Ca2Hg2SiGe (P-6m2) by DFT-r2SCAN -> electronic density of states near the Fermi level (within about 0.2 eV) 0.215 states/eV per atom, arithmetic mean of the Voigt and Reuss shear moduli 32.35 GPa, Hill-averaged Young's modulus 80.71 GPa, elastic stiffness coefficient c11 130.9 GPa, elastic stiffness coefficient c12 52.44 GPa, elastic stiffness coefficient c13 25.80 GPa
TaMoCN (R3m) by r2SCAN+SOC -> electronic density of states near the Fermi level (within about 0.2 eV) 0.344 states/eV per atom, average band velocity magnitude at E_F 5.740 10⁵ m/s
Ni5As (Cmmm) by DFT-r2SCAN -> electronic density of states near the Fermi level (within about 0.2 eV) 1.001 states/eV per atom, spin polarisation of the electronic states near the Fermi level -50.06 %, largest atomic spin magnetic moment 0.480 Bohr magnetons
tetragonal ScHf₂Rh₃ (P4/mmm, tetragonal) by DFT-PBEsol -> electronic density of states near the Fermi level (within about 0.2 eV) 0.758 states/eV per atom, Drude plasma energy ħω_p averaged over directions 5.521 eV, in-plane Drude plasma frequency 5.113 eV, unscreened plasma frequency along c 6.259 eV, ρ_0λ averaged over transport directions 8.803 10⁻¹⁶ Ω m², product of resistivity and electron mean free path in the ab plane 9.404 10⁻¹⁶ Ω m²